At the transition-state theory on optB88-vdW//r²SCAN+rVV10 level, tricarbonyl(2,3-dimethylbutadiene)ruthenium adsorbed on amorphous TiO2 with 4.1 OH per nm² (1.46 nm² cell, gas at 10 Pa) (remark: not checked against measurements; one patch of a glass that a learned potential made) shows a log10(equilibrium coverage) of the molecularly adsorbed species at 250 °C, as a fraction of sites and with reactions neglected of -3.9.
At the transition-state theory on rev-vdW-DF2//r²SCAN+rVV10 level, tricarbonyl(cycloheptatriene)molybdenum adsorbed on a full inhibitor layer of bis(dimethylamino)dimethylsilane (bound by SiMe2(NMe2)2 + H* → SiC4H12N* + C2H7N; 1.8 per nm²) on amorphous Al2O3 with 7.2 OH per nm² (1.11 nm² cell, gas at 10 Pa) (remark: not checked against measurements; one patch of a glass that a learned potential made; the slab has a lower form; with estimated vibrations) shows a log10(equilibrium coverage) of the molecularly adsorbed species at 250 °C, as a fraction of sites and with reactions neglected of -9.1.